DFT results

[DFT (PBEsol)] InRbTe2, (101)-oriented slab, thickness ≈ 8 Å, Au substituted for the outermost Rb: mean NN distance = 2.765 Å, height difference Δz between the highest and lowest atoms = 7.938 Å, nearest-neighbour distance from a substitution site to the rest of the slab = 2.617 Å
[DFT (PBEsol)] AlN4PSc2Y2 (No. 44), (010)-oriented surface, film thickness 6.8 Å: mean NN distance = 2.160 Å, slab thickness between the outermost nuclei = 4.812 Å, minimum nearest-neighbour distance = 1.972 Å
[rev-vdW-DF2] graphite (carbon) (No. 194), freestanding sheet, 5 layers thick: mean NN distance = 1.424 Å, height difference Δz between the highest and lowest atoms = 13.26 Å, mean interlayer d-spacing = 3.316 Å
[DFT (r2SCAN)] Mo3Ta2W2 (No. 12), (110)-oriented surface, film thickness 13.1 Å: mean NN distance = 2.677 Å, slab thickness between the outermost nuclei = 12.07 Å, minimum nearest-neighbour distance = 2.582 Å
[DFT (PBEsol)] epsilon-FeSi-type nickel monosilicide, (001)-oriented surface, film thickness 11.2 Å: mean NN distance = 2.309 Å, slab thickness between the outermost nuclei = 9.863 Å, minimum nearest-neighbour distance = 2.247 Å
[DFT (PBEsol)] CrO4Ti (No. 65), (100)-oriented surface, film thickness 12.7 Å: mean NN distance = 1.832 Å, slab thickness between the outermost nuclei = 12.28 Å, minimum nearest-neighbour distance = 1.746 Å
[DFT (PBEsol)] ordered Ta0.5Nb0.5P (No. 187), (11-20)-oriented surface, film thickness 4.9 Å: mean NN distance = 2.485 Å, slab thickness between the outermost nuclei = 3.634 Å, minimum nearest-neighbour distance = 2.468 Å
[DFT (PBE)] ClLuO3Ti (No. 12), (100)-oriented surface, film thickness 9.5 Å: mean NN distance = 2.043 Å, slab thickness between the outermost nuclei = 8.655 Å, minimum nearest-neighbour distance = 1.823 Å
[DFT (PBEsol)] WC-type tantalum nitride, (11-20)-oriented surface, film thickness 8.8 Å: mean NN distance = 2.145 Å, slab thickness between the outermost nuclei = 7.142 Å, minimum nearest-neighbour distance = 2.050 Å
[DFT (PBEsol)] ordered Hf0.5Zr0.5O2 (No. 65), (100)-oriented surface, film thickness 6.8 Å: mean NN distance = 1.989 Å, slab thickness between the outermost nuclei = 6.340 Å, minimum nearest-neighbour distance = 1.913 Å
[DFT (PBE)] Pt (platinum) (No. 225), (001)-oriented surface, film thickness 21.8 Å: mean NN distance = 2.790 Å, slab thickness between the outermost nuclei = 19.71 Å, minimum nearest-neighbour distance = 2.768 Å
[DFT (PBE)] ordered ScTa0.5Nb0.5O4 (No. 65), (010)-oriented surface, film thickness 10.4 Å: mean NN distance = 1.984 Å, slab thickness between the outermost nuclei = 9.491 Å, minimum nearest-neighbour distance = 1.865 Å